DFT results

Calculations on monoclinic Ge4BiSb3Te10 in Pm with DFT (r2SCAN) (remark: doubtful: the k-mesh, or the interpolation on it, may be too coarse) yield an E_mix (ref. Ge2Sb2Te5 and Ge2Bi2Te5, both Cm) of 2.092 meV per atom. With MACE-MPA-0 (machine-learned potential), we obtain for monoclinic Ge2BiSbTe5 in Cm an E_mix (ref. Ge2Sb2Te5 and Ge2Bi2Te5, both Cm) of 0.324 meV per atom.